Calculated properties

Compound	Symmetry	System	Method	Remark	Zero-phonon transition energy for hole capture by the q = -2 defect [eV]	E_rel (h⁺ capture at q = -2) [eV]	Average phonon energy for hole capture in charge state -2 [meV]	Lower-bound estimate of the Huang–Rhys parameter S for hole trapping in charge state -2	Classical barrier for nonradiative hole capture in charge state -2 [eV]	Luminescence band maximum for radiative capture of a hole by the defect with charge -2 [eV]
ferroelectric NbLiO3	R3c	manganese-on-niobium substitution	HSE06 hybrid DFT	this method missed its lab check on levels	2.79	1.23	75	16.4	0.49	1.56